DFT results

* GaIn₄PSb₄ (Cm, no. 8): PET-OMat-S+D3(BJ) (machine-learned potential) lowest zone-centre optic mode frequency (negative when imaginary) 31.47 1/cm
* Pb2ZrTiO6 (R3m), Ga substituting for Ti, 1 in 4: HSE06 calculated widest band gap in the vicinity of the Fermi level 3.868 eV, calculated energy of the lowest unoccupied state relative to the highest occupied state 0.000 eV
* Ti2VMo2, (0001) film, about 14 Å thick (on the ordered crystal's own axes), with Hf for the outermost Ti: PBEsol vacuum work function 3.2 eV
* diyttrium carbide (Y₂C) (P3̄m1, no. 164), (112̄0) face, film 7.1 angstroms in thickness: r²SCAN average nearest-neighbor distance ⟨d_NN⟩ 2.288 angstrom, slab thickness between the outermost nuclei 5.415 angstrom, shortest nearest-neighbor distance 2.267 angstrom
* RhInF₆ (C2/m, no. 12), neutral missing F atom (v_F) (site 2 of 2), 32-atom host supercell: HSE06+D3(BJ) calculated widest band gap in the vicinity of the Fermi level 2.740 eV, calculated energy of the lowest unoccupied state relative to the highest occupied state 2.740 eV, net spin magnetisation per cell 1 μ_B, largest local magnetic moment (spin contribution) 0.705 μ_B
* BaRh2Sn (P63/mmc), (10-10) surface, 7.9 Å film: PBEsol surface energy σ 1.4 J m⁻²
* AlPt₂ (Fm3̄m, no. 225), Ir atom occupying a Pt lattice site (Ir_Pt), 1-in-16 replacement: SCAN+rVV10 DOS near E_F (about ±0.4 eV) 0.336 states/eV per atom
* Bi₂Sb₂S₃Te₃, Cd atom occupying a Bi lattice site (Cd_Bi) in a sheet, 1-in-4 replacement: r²SCAN (remark: doubtful) vacuum work function 5.4 eV
* TiNb₂Hf₄C₇ (Imm2, no. 44), neutral missing C atom (v_C) (site 6 of 7), vs. pure elements, 28 atoms/cell: r2SCAN+SOC (remark: doubtful: it includes the strain energy of another functional's geometry) defect formation enthalpy ΔH_f 0.8 eV
* AlRu₃Ta₄(110) surface (P4/mmm, no. 123), film 8.5 angstroms in thickness: PET-OMAD-S (machine-learned potential) surface energy σ 2.3 J m⁻²
* Co₃Fe (I4/mmm, no. 139): PET-OMat-S (machine-learned potential) (remark: without LO-TO splitting) highest Γ-point phonon frequency 284 1/cm
* NiAs-type AlP (P63/mmc), Mo substituting for Al, 1 in 24: PBEsol+DMFT highest long-lived on-site d-electron moment in the paramagnetic (PM) phase 1.871 μ_B, maximum instantaneous local moment of a d shell 2.410 μ_B
* CaMgGe (P4/nmm): HSE12s calculated bandgap energy 0.4 eV
* ScPt3Ga3 (R-3), neutral Pt interstitial, 28-atom cell: HISS DOS near E_F (about ±0.4 eV) 0.263 states/eV per atom
* Ru3CuAl2 (P-3m1), (10-10) surface, 14.5 Å film: r2SCAN+D3(BJ)-ATM (remark: doubtful: it includes the strain energy of another functional's geometry) surface energy σ 2.6 J m⁻²
* dizirconium carbide (Zr₂C) (P3̄m1, no. 164), neutral native Zr interstitial (Zrᵢ), 27-atom host supercell: PBEsol DOS near E_F (about ±0.4 eV) 0.861 states/eV per atom
* Ti₄GeC₂P (P6̄m2, no. 187), neutral missing C atom (v_C), vs. pure elements, 32 atoms/cell: r²SCAN defect formation enthalpy ΔH_f 3.1 eV
* Cu2In3 (P-3m1), neutral In vacancy (6-fold site), 30-atom cell: PBEsol DOS near E_F (about ±0.4 eV) 0.354 states/eV per atom
* triclinic W₂La₂O₉, Ge atom occupying a W lattice site (Ge_W) (5-fold site), 1-in-4 replacement: r2SCAN+rVV10 calculated widest band gap in the vicinity of the Fermi level 2.472 eV, calculated energy of the lowest unoccupied state relative to the highest occupied state 0.926 eV
* GaMg₃(101̄1) surface (R3̄m, no. 166), film 10.4 angstroms in thickness: MS-B86bl (remark: doubtful: the cells may differ in a second way, such as a distortion that only some of them made, so their differences needn't come from the stated change) vacuum work function 3.6 eV
* Cd5HgS3Se3 (P3m1): HSE06@PBE calculated widest band gap in the vicinity of the Fermi level 1.188 eV, calculated energy of the lowest unoccupied state relative to the highest occupied state 1.188 eV
* GaTi₅Si₂ (I4/mcm, no. 140), neutral missing Ga atom (v_Ga), 32-atom host supercell: r²SCAN mean outward relaxation of the nearest neighbours around the defect 0.020 angstrom, max. displacement of host atoms 0.057 angstrom
* CaPd4Ga2Al (R-3m), (10-10) surface, 5.0 Å film: AM05 (remark: doubtful: it includes the strain energy of another functional's geometry) surface energy σ 1.2 J m⁻²
* Sc₇BCl₁₂ (R3̄, no. 148), Ti atom occupying a Sc lattice site (Ti_Sc) (next to 6 Cl), 1-in-14 replacement: PBEsol DOS near E_F (about ±0.4 eV) 0.423 states/eV per atom, spin polarisation of the electronic states near the Fermi level 7.26 %, net spin magnetisation per cell 1.256 μ_B, largest local magnetic moment (spin contribution) 1.371 μ_B
* Fe4Co5Ni7 (P2/m), neutral Fe vacancy (site 4 of 4), 32-atom cell: PBEsol DOS near E_F (about ±0.4 eV) 1.007 states/eV per atom, spin polarisation of the electronic states near the Fermi level -48.17 %, net spin magnetisation per cell 43.49 μ_B, largest local magnetic moment (spin contribution) 2.748 μ_B
* Tl₂KBr₃(010) surface (Immm, no. 71), film 9.8 angstroms in thickness: r²SCAN ionization potential (IP) 5.7 eV
* AgMg₃Sr₄(110) surface (P4/mmm, no. 123), film 14.3 angstroms in thickness: r²SCAN vacuum work function 2.8 eV
* Sc4BBi2 (I4/mmm): r2SCAN+SOC formation energy -0.7 eV/atom
* CdMgSeTe(112̄0) surface (R3m, no. 160), film 11.0 angstroms in thickness: PBEsol CBM depth below vacuum 3.8 eV
* Fe₅Si(101̄0) surface (P3̄m1, no. 164), film 10.2 angstroms in thickness: r²SCAN (remark: doubtful: it includes the strain energy of another functional's geometry) surface energy σ 2.5 J m⁻²
* Y₂LaMg₂ (Cmcm, no. 63): PET-OMat-S (machine-learned potential) (remark: without LO-TO splitting) highest Γ-point phonon frequency 209 1/cm
* Ba3Sc2ZrO9 (P-3m1), neutral Ba vacancy (site 1 of 2), 30-atom cell, from the pure elements: HSE06 (remark: doubtful: it includes the strain energy of another functional's geometry) defect formation enthalpy ΔH_f 10.8 eV